Computed values

Compound, Symmetry, Case, Functional, Remark, Result, observed
low-cristobalite SiO2(101) with 4.9 single silanol groups per square nanometre, -, "reaction O-MoCl4* + HCOOH → O-MoCl3(O2CH)* + HCl (co-reactant's ligand exchange; following O-H* + MoCl5 → O-MoCl4* + HCl; the grafted Mo is bonded to one O of the surface), 1.63 nm² cell", r2SCAN+rVV10, this method missed its lab check on barriers; a lower path may exist, E_a (relative to the adsorbed state) 0.89 eV; E_TS relative to separated reactants -0.06 eV; reverse barrier from the adsorbed products 0.18 eV, -
monoclinic HfO2, P21/c, "S on O's site next to interstitial H, charge +1, on the O site with 3 Hf at 2.04 to 2.14 Å, atom: O with 1 H at 0.98 Å, 3 Hf at 2.22 to 2.27 Å, 2 O at 2.53 to 2.66 Å and 1 S at 2.67 Å, 1.0 Å from the defect", PBEsol ΔSCF on r2SCAN geometries, such values missed their lab check, oxygen 1s core-electron binding energy minus its value at the same site in the defect-free lattice 1.99 eV; O 1s binding energy minus its site-averaged value in the defect-free lattice 1.76 eV, -
amorphous InGaZnO4, -, "O atom (bonded to 1 In and 2 Ga; 2.99 Å from the defect) at an O vacancy (charge +2; the missing O was bonded to 1 Ga and 3 Zn; nearest metals Zn at 2.1 Å, Zn at 2.6 Å, Zn at 2.7 Å, Ga at 2.9 Å and In at 3.5 Å)", r2SCAN, "not checked against measurements; a learned potential made the glass; without the cell's charged background, about 0.2 eV higher per unit of positive charge; with the core hole its sign may differ", O 1s XPS binding energy shift (initial-state approximation) referenced to the mean of all O sites in the defect-free film -0.16 eV; initial-state O 1s core-level shift (CLS) from the same atom's binding energy in the pristine structure 0.13 eV, -
the gas-phase reaction ScCl2(NEt2) → ScCl2 + NEt2, -, -, a collision-limit estimate on ωB97M-V//PBE0-D3(BJ), "not checked against measurements; unsure, as CCSD(T) disagrees", upper limit of log10 k∞ (k∞ in s⁻¹) at 200 °C -20.8; upper limit of log10 k∞ (k∞ in s⁻¹) at 300 °C -13.8; upper limit of log10 k∞ (k∞ in s⁻¹) at 400 °C -8.8, -
Zn-Ti co-doped wurtzite GaN with 4.17% Zn and 4.17% Ti on the cation sites, -, "stress-free, one quasi-random Ga44Zn2Ti2N48 cell", HSE06, this method missed its lab check, calculated VBM–CBM gap (counting any defect levels) 3.20 eV, -
(01-14)-oriented titanium surface, "P63/mmc, hexagonal", "unreconstructed, vicinal to (0001)", PBEsol, not checked against measurements, surface energy per unit area 2.24 J/m2, "Ti (Im-3m): mean surface energy 1.7 J/m² (high temperature, near melting point)"
hydrogenated a-SiCN containing 39 atom % H (Si36N22C28H54 supercell), -, "reaction Si-H + HCl → Si-Cl + H2 of one molecule with one Si-H bond, at one 1.5 Å bond picked as typical, with the attacked Si bonded to 1 H, 1 N and 2 C, and the leaving H to 1 Si", transition-state theory on r2SCAN+rVV10, not checked against measurements; the glass is a bond-switching model; no tunnelling or back reaction, "base-10 logarithm of the ZPE-inclusive rate prefactor in s⁻¹ at 25 °C 12.6; common logarithm of the rate constant in s⁻¹ at T = 400 °C, given a molecule neighboring the bond 1.8; log10 of the reaction rate per bond in s⁻¹ at 400 °C, in equilibrium with the gas at 1 bar -1.4; base-10 logarithm of the ZPE-inclusive rate prefactor in s⁻¹ at 400 °C 12.4; common logarithm of the rate constant in s⁻¹ at T = 900 °C, given a molecule neighboring the bond 6.3; log10 of the reaction rate per bond in s⁻¹ at 900 °C, in equilibrium with the gas at 1 bar 2.0", -
Pd1 Si1 Sr1, "P213, cubic", r2SCAN structure, LAK, -, average Fermi velocity 5.51 ×10⁵ m/s, -
"surface reaction HCO_ads → CO_ads + H_ads on TiN(100), N/Ti termination", -, -, optB88-vdW//rev-vdW-DF2, not checked against measurements, energy of reaction with all species adsorbed separately 0.20 eV, -
Ga in place of one Al atom in the top plane of the Al/Co-terminated CoAl(110) surface, -, -, rev-vdW-DF2, this method missed its lab check on pure metals, "reaction energy of Ga-for-Al substitution by GaH3 gas, with 3/2 H2(g) and solid Al as by-products -1.32 eV; energy of the impurity at this site relative to the same kind of site 4.1 Å deep (negative means more stable here) -0.47 eV", -
Li-Si co-doped wurtzite GaN with 4.17% Li and 8.33% Si on the cation sites, -, "stress-free, one quasi-random Ga42Si4Li2N48 cell, single domain", PBEsol, not checked against measurements, C11 334 GPa; C12 122 GPa; C13 91 GPa; C33 373 GPa; C44 91 GPa, -
interstitial hydrogen in amorphous gallium zinc oxide (Ga:Zn = 1:2), -, 156-atom sample no. 5, HSE06 (relaxed in HSE06) + transition-state theory with r2SCAN prefactors, "a learned potential made the glass; the activation energy is too high, to judge by measurements", log10 of the defect diffusion coefficient in cm²/s for charge state +1 at 100 °C -20.3; log10 of the defect diffusion coefficient in cm²/s for charge state +1 at 200 °C -16.4; log10 of the defect diffusion coefficient in cm²/s for charge state +1 at 300 °C -13.8; log10 of the defect diffusion coefficient in cm²/s for charge state +1 at 400 °C -12.0, -
"SiH3(NMe2) adsorbed on hydroxylated bixbyite In2O3(111), with 3.4 bridging OH per nm²", -, "coverage 0.56 per nm², intact", RPBE-D3//r2SCAN+rVV10, not checked against measurements; a bond of the surface opens, "adsorption energy, negative when adsorption is favourable -0.88 eV", -
anatase TiO2 with 2 Ta for Ti and 2 N for O in 8 formula units, -, "lowest arrangement found, stress-free, space group P2221, the ideal anatase cell's axes a ≤ b", LDA, the same calculation in PBEsol on the r2SCAN+rVV10 structure missed its lab check, optical dielectric constant along the a axis 7.18; ion-clamped dielectric constant along b 7.18; optical permittivity ε_∞ along c 6.69, -
aqueous equilibrium [Cu(H2O)4]⁺ + SO4²⁻ ⇌ [Cu(SO4)(H2O)3]⁻ + H2O, -, "ligand, in any protonation state: sulfate", PBE0-D3(BJ)/SMD//B3LYP-D4 with no outer waters, the same calculation in ωB97M-V/SMD missed its lab check; the method's mean absolute error on like measurements is 8.8 log units, base-10 logarithm of the binding constant K at 25 °C 7.5, -
the reaction CCHCH2CCCHCHC* → CCH2CHC* + CCHCHC* on Rh(211), -, -, harmonic transition-state theory on r2SCAN+rVV10//rev-vdW-DF2, the same calculation in rev-vdW-DF2 missed its lab check on barriers; the slab's lower magnetic state isn't used, log10 of the rate constant of the forward reaction in s⁻¹ at 200 °C -3.2; log10 of the rate constant of the forward reaction in s⁻¹ at 300 °C -0.3; log10 of the rate constant of the forward reaction in s⁻¹ at 400 °C 1.7; log10 of the backward rate constant in site⁻¹ s⁻¹ at 300 °C and unit coverages -2.8, -
gas-phase reaction SnCl4(PH3) → SnCl4 + PH3, -, -, PBE0-D3(BJ), not checked against measurements, "BDE_298 16.2 kJ/mol; ΔS(298 K, 1 bar) for the reaction 128 J/(mol K)", -
Au adatom at the Se surface of suspended single-layer Janus 2H-MoSSe, -, -, rev-vdW-DF2, -, q at E_F = E_VBM + E_g/2 0.00 e, -
SnCl3(OCH2CF3)⁻(g) → SnCl3⁻(g) + OCH2CF3(g), -, -, ωB97M-V//ωB97X-D3(BJ), not checked against measurements, 0 K dissociation energy 1.57 eV, -
extra In atom in organosilicate glass (SiCOH) with one methyl group to each Si, -, mean over cells' lowest sites, r2SCAN+rVV10 on r2SCAN geometries, not checked against measurements; the glass is a bond-switching model, donor level (1+/0) above E_v 3.96 eV, -
β-silicon nitride, "P63/m, hexagonal", "P-on-N substitution (PN), 6h N site, neutral, P relaxed off the site, 1e20 defects/cm³", r2SCAN + T-matrix and Boltzmann transport, this method missed its lab check; may not be converged in the phonon mesh; this method makes the pure crystal's conductivity far too high, phonon thermal conductivity normal to the c-axis at room temperature 81.9 W m⁻¹ K⁻¹; κ_L ∥ c at room temperature 149 W m⁻¹ K⁻¹, -
"Ag at the Cu/β-Si3N4 coincidence phase boundary, (111) plane of Cu against (0001) plane of β-Si3N4", -, "most stable interstitial site, one solute atom per 0.50 nm², matched at 9:1 surface cells, rotated by 0°, Si3N4 strained by -0.3% and -0.3%", r2SCAN, "not checked against measurements; an idealized interface, with no sites tried inside the Si3N4", segregation energy relative to a substitutional site in bulk Cu (negative = favorable segregation) 1.02 eV, -
surface reaction AlH3Cl(ads) + WCl4(ads) → WHCl4(ads) + AlH2Cl(ads) on W(110), -, -, rev-vdW-DF2, "this method missed its lab check; only an estimate, as no saddle converged", energy barrier measured from the isolated adsorbed reactants 0.76 eV, -
the gas-phase dissociative electron attachment e⁻ + Mn(O2CH) → Mn + O2CH⁻, -, -, PBE0-D3(BJ)//ωB97X-D3(BJ), not checked against measurements, thermodynamic energy threshold E_thr at 0 K 0.52 eV, -